Simulation summary

According to PBEsol, gallium-site tin (site 2 of 3) in Ca2Pd3AuGa4 [C222] (1 in 12) has a substitution energy of 0.12 eV.

At the rev-vdW-DF2 level, antimony-site scandium (site 1 of 3) in SbTe [P-3m1] (1 in 18) shows a substitution energy of -2.57 eV.

According to HSE06, As substituting for Bi in BiBO3 [P21/c] (1 in 8) has a substitution energy of 0.57 eV.

According to r2SCAN, germanium-site silicon in SrMg6Ge2 [P4/mmm] (1 in 8) has a substitution energy of 0.39 eV.

At the HSE06+D3(BJ) level, tungsten-site bismuth in ordered W0.25Mo0.75Se1.75Te0.25 [P3m1] (1 in 4) (remark: doubtful: it includes the strain energy of another functional's geometry) shows a substitution energy of 5.72 eV.

According to HSE06, Pb substituting for Al in Fe2AlB2 [P4/mbm] (1 in 6) has a substitution energy of 5.60 eV.

According to HSE06, selenium-site antimony in a sheet of ordered W0.5Mo0.5S1.5Se0.5 (1 in 6) (remark: doubtful: the cell isn't fully relaxed) has a substitution energy of 2.39 eV.

According to LDA, phosphorus-site silicon (site 1 of 2) in Al3P2Sb [P3m1] (1 in 18) (remark: doubtful: it includes the strain energy of another functional's geometry) has a substitution energy of 1.44 eV.

At the r2SCAN+SOC level, yttrium-site lanthanum in YSc7 [Fm-3m] (1 in 4) shows a substitution energy of 0.04 eV.

According to PBEsol, sodium-site indium (site 1 of 2) in C14 Laves phase Na2Ba (1 in 24) has a substitution energy of -0.60 eV.

At the SOGGA11 level, cesium-site strontium in CsMg2Zn2As3 [P-4m2] (1 in 4) shows a substitution energy of -0.14 eV.

According to HSE06, zinc-site aluminum in YRh2Zn3 [P6/mmm] (1 in 18) has a substitution energy of -0.86 eV.

At the r2SCAN level, In substituting for Ca (site 3 of 3) in breyite (CaSiO3) [P-1] (1 in 6) shows a substitution energy of 5.34 eV.

At the BEEF-vdW level, Zn substituting for Ti in Ti2Ag [I4/mmm] (1 in 18) (remark: doubtful: it includes the strain energy of another functional's geometry) shows a substitution energy of 0.08 eV.

At the HSE06 level, tin-site tungsten (next to 6 Te) in ZrSnS2Te2 [P3m1] (1 in 8) (remark: doubtful: it includes the strain energy of another functional's geometry) shows a substitution energy of 0.91 eV.

According to LDA, magnesium-site cadmium in antifluorite Mg2C (1 in 32) (remark: doubtful: it includes the strain energy of another functional's geometry) has a substitution energy of 1.20 eV.